Simulation summary

At the DFT-HSE06 level, Si on Ga's site next to interstitial N in wurtzite GaN in P63mc (charge +1, spin 1/2, about Cs symmetry, nucleus: Ga with 4 N at 1.93 to 1.95 Å, 4.55 Å from the atom with the most spin, mean of 2 alike) (remark: the isotropic part lacks core polarization) shows a Fermi contact term for ⁶⁹Ga of 6.50 MHz and a ⁶⁹Ga anisotropic hyperfine parameter b (A∥ = a + 2b) of 1.44 MHz.
At the r2SCAN on HSE06 geometries level, strontium replacing gallium (Sr_Ga) in monoclinic Ga₂O₃ (charge 0, spin 1/2, on the Ga site with 6 O at a mean 2.00 Å, about C1 symmetry, nucleus: Ga with 6 O at 1.93 to 2.09 Å, 2.09 Å from the atom with the most spin) (remark: a lower, rearranged state exists; the isotropic part lacks core polarization; in a test radical the isotropic part was over 25% off the all-electron value) shows a Fermi contact term for ⁶⁹Ga of -32.9 MHz and a ⁶⁹Ga anisotropic hyperfine parameter b (A∥ = a + 2b) of 0.41 MHz.